Computed values

When CrN (chromium nitride) (P-6m2, hexagonal) is calculated with r2SCAN, the absorption of a small sphere in water (400 to 700 nm) is 11 μm²/μm³ and the absorption of a small sphere in water (700 to 1350 nm) is 5.8 μm²/μm³. When Ni2Ge (nickel germanide) (P-1, triclinic) is calculated with r2SCAN, the absorption of a small sphere in water (400 to 700 nm) is 18 μm²/μm³ and the absorption of a small sphere in water (700 to 1350 nm) is 5.0 μm²/μm³. When AlSiP3 (Pnma, orthorhombic) is calculated with r2SCAN, the gap slope with pressure is -17.6 meV/GPa, the calculated gap slope with log volume is 1.60 eV, the calculated least direct gap slope with log volume is 1.92 eV and the hydrostatic bulk modulus is 90.9 GPa. When HfNbPt4 intermetallic (C2/m, monoclinic) is calculated with r2SCAN, the absorption of a small sphere in water (400 to 700 nm) is 6.9 μm²/μm³ and the absorption of a small sphere in water (700 to 1350 nm) is 5.1 μm²/μm³. We ran HSE06 on C18H18GeSn (P-1, triclinic) and found that its calculated least direct gap is 4.99 eV, its calculated band gap with spin-orbit coupling is 4.94 eV and its calculated least direct gap with spin-orbit coupling is 4.99 eV. When ZnAs (zinc arsenide) (Imm2, orthorhombic) is calculated with r2SCAN, the states at the Fermi level is 0.25 per eV per atom. We ran r2SCAN on Sc5PtAu4 intermetallic (P4/mmm, tetragonal) and found that its states at Fermi level with spin-orbit coupling is 0.58 per eV per atom. We ran r2SCAN on Tl2(HF2)2F (P-1, triclinic) and found that its nearest neighbours (H–F) is 1.13 Å and its nearest neighbours (Tl–F) is 2.09 Å.